First-principles data

Task: estimate the r2SCAN with HSE06 band edges result for the Zr₃Ba/a-SiO₂ interface (remark: a learned potential made the glass; doubtful).
Answer: hole barrier 6.43 eV

Task: estimate the r2SCAN with HSE06 band edges result for the CoTi/a-ZrO₂ interface (remark: a learned potential made the glass; doubtful).
Answer: hole barrier 4.04 eV

Task: estimate the r2SCAN with HSE06 band edges result for TaSi3 on amorphous Al2O3 (remark: a learned potential made the glass; doubtful).
Answer: hole barrier 4.22 eV

Q: What does r2SCAN with HSE06 band edges give for Ti on amorphous SiO2 (remark: a learned potential made the glass; doubtful)?
A: The hole barrier is 5.50 eV.

Task: estimate the r2SCAN with HSE06 band edges result for Ni3Mn on amorphous SiO2 (remark: a learned potential made the glass; doubtful).
Answer: hole barrier 4.99 eV

Q: What does r2SCAN+rVV10 with HSE06 band edges give for monolayer Bi₂Te₃ contacted by TiN(110) (remark: this method failed a lab check: a barrier's change between two contacts, against spectra)?
A: The hole barrier is 1.54 eV.

Q: What does r2SCAN with HSE06 band edges give for the Be₃Hf/a-Al₂O₃ interface (remark: a learned potential made the glass; doubtful)?
A: The hole barrier is 4.63 eV.

Q: What does r2SCAN with hybrid band edges give for a-Al₂Zn₂O₅ on GaN (remark: a learned potential made the glass)?
A: The hole barrier is 1.17 eV.

Q: What does r2SCAN with HSE06 band edges give for the AuNi/a-ZrO₂ interface (remark: a learned potential made the glass; doubtful)?
A: The hole barrier is 3.31 eV.

Q: What does r2SCAN with HSE06 band edges give for Ti3Zr on amorphous HfO2 (remark: a learned potential made the glass; doubtful)?
A: The hole barrier is 4.30 eV.

Task: estimate the r2SCAN with HSE06 band edges result for the Ti₃Cd/a-SiO₂ interface (remark: a learned potential made the glass; doubtful).
Answer: hole barrier 5.45 eV

Q: What does r2SCAN with HSE06 band edges give for Tc3Ir on amorphous ZrO2 (remark: a learned potential made the glass; doubtful)?
A: The hole barrier is 3.49 eV.

Q: What does r2SCAN with HSE06 band edges give for the Hf₃Ni/a-ZrO₂ interface (remark: a learned potential made the glass; doubtful)?
A: The hole barrier is 4.21 eV.

Task: estimate the r2SCAN with hybrid band edges result for a-Zr₀.₇Al₀.₃O₁.₅₉N₀.₁₈ on GaN (remark: a learned potential made the glass).
Answer: hole barrier 0.556 eV

Task: estimate the r2SCAN with HSE06 band edges result for the Al/a-ZrO₂ interface (remark: a learned potential made the glass; doubtful).
Answer: hole barrier 4.29 eV

Q: What does r2SCAN with hybrid band edges give for a-Ga₀.₇Sc₀.₃O₁.₅ on GaN (remark: a learned potential made the glass)?
A: The hole barrier is 1.16 eV.

Task: estimate the r2SCAN with HSE06 band edges result for the CrHf/a-ZrO₂ interface (remark: a learned potential made the glass; doubtful).
Answer: hole barrier 4.17 eV

Q: What does r2SCAN with HSE06 band edges give for the TiZr/a-SiO₂ interface (remark: a learned potential made the glass; doubtful)?
A: The hole barrier is 5.52 eV.

Q: What does r2SCAN with hybrid band edges give for amorphous Hf0.8Mg0.2O1.8 on GaN (remark: a learned potential made the glass)?
A: The hole barrier is 1.06 eV.

Task: estimate the r2SCAN with HSE06 band edges result for HfTa on amorphous Al2O3 (remark: a learned potential made the glass; doubtful).
Answer: hole barrier 4.69 eV

Task: estimate the r2SCAN with HSE06 band edges result for the Tc₃Rh/a-ZrO₂ interface (remark: a learned potential made the glass; doubtful).
Answer: hole barrier 3.62 eV

Task: estimate the r2SCAN+rVV10 with HSE06 band edges result for the orthorhombic Nb₃B₄(001)/cubic CsPbCl₃(110) contact (remark: this method failed a lab check: a barrier's change between two metals on one substrate).
Answer: hole barrier 0.632 eV

Q: What does r2SCAN with HSE06 band edges give for the Al/a-HfO₂ interface (remark: a learned potential made the glass; doubtful)?
A: The hole barrier is 4.46 eV.

Q: What does r2SCAN with HSE06 band edges give for the Fe₃Ti/a-ZrO₂ interface (remark: a learned potential made the glass; doubtful)?
A: The hole barrier is 3.92 eV.